Computed values

formula & symmetry & method & result \\
\hline
V2SiO5 & Fddd & r2SCAN+U & root mean square displacement (RMSD) of V along the crystallographic a axis at 298 K 0.058 Å; rms displacement u$_{rms}$ of V along [010] at T = 298 K 0.060 Å; rms displacement of V along c at 298 K 0.071 Å; root mean square displacement (RMSD) of Si along the crystallographic a axis at 298 K 0.054 Å; rms displacement u$_{rms}$ of Si along [010] at T = 298 K 0.059 Å; rms displacement of Si along c at 298 K 0.066 Å \\
stannite SnHgCu$_2$S$_4$ & - & HSE06 + spin-orbit coupling & carrier concentration n = p in the undoped material at 600 K 1.9e+16 per cm³; carrier concentration n = p in the undoped material at 900 K 4.1e+17 per cm³ \\